Calculated properties

[HSE12s] tetragonal NbMoPt14 (space group P4/mmm): density of states within about 0.4 eV of the Fermi level = 0.637 states/eV per atom
[OFR2] hexagonal CoFe (space group P-6m2), Ni_Fe defect, 1 out of 18: density of states within about 0.4 eV of the Fermi level = 1.157 states/eV per atom, spin polarisation near the Fermi level = -66.88 %, net spin moment of the cell = 75.96 μB, largest spin moment on one atom = 2.659 μB
[PBEsol] TiW2MoAl12 (space group Pmm2), neutral O interstitial, 32-atom cell: density of states within about 0.4 eV of the Fermi level = 0.350 states/eV per atom
[r2SCAN] rhombohedral Ag2Cu7 (space group R-3), Pt_Cu defect (next to 6 Ag and 6 Cu), 1 out of 28: density of states within about 0.4 eV of the Fermi level = 0.287 states/eV per atom